Task: estimate the GW (G0W0@r2SCAN) result for CsNbI5Cl [P1] (on the lattice of RbNbI5Cl).
Answer: theoretical smallest direct gap 1.691 eV

Q: What does DFT-r2SCAN give for zinc molybdenum oxide (Zn2MoO4) [C2/c] (-1.2% uniaxial strain along [010])?
A: The theoretical smallest direct gap is 0.780 eV.

Q: What does HISS give for double perovskite Ba2UZnO6 (+1.5% biaxial strain in the (001) plane)?
A: The theoretical smallest direct gap is 4.464 eV.

Task: estimate the GW (G0W0@PBEsol) result for HfSeTe [I212121].
Answer: theoretical smallest direct gap 2.753 eV